Within transition-state theory on PBEsol, one adsorbed Rh atom at an A-type step (square microfacet) of Rh(111) with an alternating Rh–In step edge (remark: the same calculation in r2SCAN+rVV10 missed its lab check on barriers; the added element's arrangement is assumed; the prefactor is assumed, and may be tenfold off) is found to have an exchange-mediated step-descent rate per path, 25 °C of 1.5e+09 s⁻¹, an exchange-mediated step-descent rate per path, 100 °C of 6.5e+09 s⁻¹, an exchange-mediated step-descent rate per path, 250 °C of 3.5e+10 s⁻¹ and an exchange-mediated step-descent rate per path, 400 °C of 8.7e+10 s⁻¹. Within transition-state theory on r2SCAN+rVV10, a lone W adatom at a step of Mo(110) whose edge runs along a close-packed row (remark: this method missed its lab check on barriers; the slab's magnetism may be an artefact; the prefactor is assumed, and may be tenfold off) is found to have an exchange-mediated step-descent rate per path, 25 °C of 12 s⁻¹, an exchange-mediated step-descent rate per path, 100 °C of 2100 s⁻¹, an exchange-mediated step-descent rate per path, 250 °C of 720000 s⁻¹ and an exchange-mediated step-descent rate per path, 400 °C of 1.8e+07 s⁻¹. Within transition-state theory on PBEsol, a lone Ir adatom at a step of Ta(110) whose edge runs along a close-packed row (remark: the same calculation in r2SCAN+rVV10 missed its lab check on barriers; the prefactor is assumed, and may be tenfold off) is found to have an exchange-mediated step-descent rate per path, 25 °C of 0.73 s⁻¹, an exchange-mediated step-descent rate per path, 100 °C of 210 s⁻¹, an exchange-mediated step-descent rate per path, 250 °C of 130000 s⁻¹ and an exchange-mediated step-descent rate per path, 400 °C of 4.7e+06 s⁻¹. an isolated Ir adatom at an Sb-alloyed B-type step edge on Ir(111) (Sb in alternate edge sites) was studied in transition-state theory on r2SCAN+rVV10 (remark: this method missed its lab check on barriers; the search for paths was incomplete; the adatom is metastable, as it's lower once it enters or rearranges the surface; a saddle lies slightly off the traced path; the added element's arrangement is assumed; the prefactor is assumed, and may be tenfold off), where its exchange-mediated step-descent rate per path, 25 °C equals 11000 s⁻¹, its exchange-mediated step-descent rate per path, 100 °C equals 510000 s⁻¹, its exchange-mediated step-descent rate per path, 250 °C equals 4.1e+07 s⁻¹ and its exchange-mediated step-descent rate per path, 400 °C equals 4.6e+08 s⁻¹. Within transition-state theory on r2SCAN+rVV10, a lone Mn adatom at a step of Cu(100) whose edge runs along a close-packed row (remark: this method missed its lab check on barriers; the prefactor is assumed, and may be tenfold off) is found to have an exchange-mediated step-descent rate per path, 25 °C of 960 s⁻¹, an exchange-mediated step-descent rate per path, 100 °C of 80000 s⁻¹, an exchange-mediated step-descent rate per path, 250 °C of 1.2e+07 s⁻¹ and an exchange-mediated step-descent rate per path, 400 °C of 2e+08 s⁻¹. an isolated Co adatom at the B-type step (triangular microfacet) on Pt(111) was studied in transition-state theory on r2SCAN+rVV10 with PBEsol's prefactor (remark: this method missed its lab check on barriers; the slab's magnetism may be an artefact; the prefactor is assumed, and may be tenfold off), where its exchange-mediated step-descent rate per path, 25 °C equals 140000 s⁻¹, its exchange-mediated step-descent rate per path, 100 °C equals 4.2e+06 s⁻¹, its exchange-mediated step-descent rate per path, 250 °C equals 2e+08 s⁻¹ and its exchange-mediated step-descent rate per path, 400 °C equals 1.8e+09 s⁻¹. Within transition-state theory on r2SCAN+rVV10 with RPBE's prefactor, a single Mo adatom at a close-packed step of fcc Co(100) (remark: this method missed its lab check on barriers; the adatom is metastable, as it's lower once it enters or rearranges the surface; the prefactor is assumed, and may be tenfold off) is found to have an exchange-mediated step-descent rate per path, 25 °C of 340000 s⁻¹, an exchange-mediated step-descent rate per path, 100 °C of 8e+06 s⁻¹, an exchange-mediated step-descent rate per path, 250 °C of 2.9e+08 s⁻¹ and an exchange-mediated step-descent rate per path, 400 °C of 2.1e+09 s⁻¹. an isolated Al adatom at an Si-alloyed B-type step edge on Al(111) (Si in alternate edge sites) was studied in transition-state theory on r2SCAN+rVV10 (remark: this method missed its lab check on barriers; the added element's arrangement is assumed; the prefactor is assumed, and may be tenfold off), where its exchange-mediated step-descent rate per path, 25 °C equals 1.4e+11 s⁻¹.